Calculated properties

NiIn<sub>2</sub>O<sub>4</sub> spinel, nonmagnetic calculation by BLYP → density of states within about 0.4 eV of the Fermi level 1.004 states/eV per atom
Ba<sub>3</sub>CaTi<sub>4</sub>O<sub>10</sub> (I4/mmm) by DFT-HSE06 → density of states within about 0.4 eV of the Fermi level 0.191 states/eV per atom, spin polarisation near the Fermi level 43.06 %, largest spin moment on one atom 0.189 μB
orthorhombic MnAl<sub>6</sub>, uniaxial [010] strain of -2.4%, laterally clamped by r2SCAN+rVV10 → density of states within about 0.4 eV of the Fermi level 0.291 states/eV per atom, energy relative to the unstrained cell 6.453 meV/atom, uniaxial stress, positive in tension -5.898 GPa
TaNbIr<sub>10</sub> (C2/m) by DFT-HSE06 → density of states within about 0.4 eV of the Fermi level 0.458 states/eV per atom, shear modulus (Hill average) 229.2 GPa, Young's modulus (Hill average) 568.0 GPa, Poisson's ratio (Hill average) 0.239, longitudinal speed of sound in a polycrystal 5.641 km/s, transverse speed of sound in a polycrystal 3.304 km/s
InCr<sub>4</sub>NiSe<sub>8</sub> (F-43m), +2.25% axial strain in the [001] direction by BEEF-vdW (remark: doubtful) → density of states within about 0.4 eV of the Fermi level 0.389 states/eV per atom, spin polarisation near the Fermi level 79.81 %, largest spin moment on one atom 3.034 μB
MoMnAs (P4/nmm) by r2SCAN+rVV10 → density of states within about 0.4 eV of the Fermi level 0.468 states/eV per atom, energy relative to the F-43m order 329.7 meV/atom
V<sub>2</sub>Ru<sub>4</sub>ZnSi (P4/nmm), +4.5% biaxial strain parallel to (100) by AM05 → density of states within about 0.4 eV of the Fermi level 0.439 states/eV per atom
BaSrGa2 (P-1), P-1 order with 67% unlike pairs by DFT-r2SCAN (remark: doubtful: the cells may differ in a second way, such as a distortion that only some of them made, so their differences needn't come from the stated change) → density of states within about 0.4 eV of the Fermi level 0.640 states/eV per atom, energy relative to the Cmcm order -1.222 meV/atom